1. gas-phase reaction MoBr5 + NH3 → MoBr4(NH2) + HBr: transition-state theory on ωB97M(2)//PBE0-D3(BJ) (remark: not checked against measurements; the barrier from the reactants' complex may be much higher) log10(k′/s⁻¹), with k′ the pseudo-first-order rate constant at 100 Pa co-reactant and 200 °C -3.2, log10(k′/s⁻¹), with k′ the pseudo-first-order rate constant at 100 Pa co-reactant and 300 °C -2.3, log10(k′/s⁻¹), with k′ the pseudo-first-order rate constant at 100 Pa co-reactant and 400 °C -1.7
2. *SiF3 → *SiF2 + *F on the Co/Si-terminated CoSi(100) facet: RPBE//rev-vdW-DF2 (remark: not checked against measurements) reaction energy relative to isolated adsorbed species, without coadsorbate interactions 0.53 eV